Hf3TiSb2P2 [P3m1, No. 156] was studied in DFT (r2SCAN), where its lightness in the CIE L*a*b* color space equals 72, its CIELAB a* equals 1, its colour coordinate b* equals 1 and its chroma C* equals 1. Sn3GeBr8 [R-3m] was studied in r²SCAN+rVV10 shifted to the HSE06 gap, where its ordinary-ray index of refraction at a wavelength of 589 nm equals 2.51 and its refractive index along the c axis at 589 nm equals 2.42. Within r²SCAN+U, CuFe2Ti3(PO4)6 [P1] is found to have a magnetisation μ0M of 0.19 T. Within DFT (r2SCAN), VW2Ru5B2 [P4/mbm] is found to have a density of states at the Fermi level with spin-orbit coupling of 0.38 per eV per atom and an E_coh (SOC) of 6.53 eV/atom.